Computed values

According to ωB97M-V/SMD//B3LYP-D4, the intermediate in the aqueous cleavage of the Si-Br bond of Si(SiH3)3-Br (a cluster model of silicon after a halogen's etch) by HF (2 further explicit waters, etchant at 1 mol/L, associative path; at this point: adduct) has a Si(central)–Br(leaving) Wiberg index of 0.27, an IAO-derived charge of the silicon center of 0.42 e, a net atomic charge of the leaving Br from IAO population analysis of -0.69 e and a Wiberg bond index of the newly formed Si–F bond of 0.44.
At the ωB97M-V/SMD//B3LYP-D4 level, the second transition state in the aqueous cleavage of the Si-Br bond of SiH2(SiH3)-Br (a cluster model of silicon after a halogen's etch) by water (3 further explicit waters, in pure water, associative path; at this point: Si-Br breaks and H transfer) shows a Si(central)–Br(leaving) Wiberg index of 0.28, an IAO-derived charge of the silicon center of 0.72 e and a net atomic charge of the leaving Br from IAO population analysis of -0.70 e.